Compound  Case  Theory  Remark  Favoured charge state with the Fermi energy at the 4H-SiC VBM [e]  Thermodynamically stable charge state with the Fermi level at the 4H-SiC CBM [e]
O on C's site with added H near the interface of nitrided SiO2 on the polar faces of 4H-SiC  0.9 Å into the 4H-SiC from interface 1, the Si face, (0001), of 4H-SiC against nitrided SiO2  r²SCAN  one site in one model; shallow levels aren't counted  3  -1
interstitial C near the interface of Al2O3 on 4H-SiC(0001)  1.7 Å into the amorphous Al2O3 from interface 2, the C face, (000-1), of 4H-SiC against Al2O3, bonded to 1 Al + 2 O at charge 0, bonded to 2 Al + 1 O at charge -4  TASK  one site in one model; shallow levels aren't counted; includes a wider rearrangement of the stack; its rebonding leaves an atom further out short of a bond; involves a charge that breaks a bond of the interface's own; the defect moves or rebonds away from this site  0.00  -4